Nd$_4$V$_5$Si$_4$O$_{22}$ (space group P$\bar{1}$, #2) was studied in r2SCAN+U, where its enthalpy of formation equals -3.17 eV/atom.